{"compound": "Li5NpSe5", "space_group": "C2/m, no. 12", "method": "r²SCAN", "volume [Å³ per atom]": 23}
{"compound": "Ca3GeAs4", "space_group": "Pnma", "method": "r2SCAN+rVV10", "volume [Å³ per atom]": 24}
{"compound": "Cs2Rb3TlI6", "space_group": "C2/m, no. 12", "method": "r2SCAN+rVV10", "volume [Å³ per atom]": 50}
{"compound": "LaWN3", "space_group": "P4/mbm, no. 127", "method": "r²SCAN", "volume [Å³ per atom]": 13}